Task: estimate the r2SCAN result for CdZnFe₂Ti₈ (I4/mmm) (+0.75% strain applied along the [001] axis).
Answer: strain averaged over the two transverse directions -0.240 %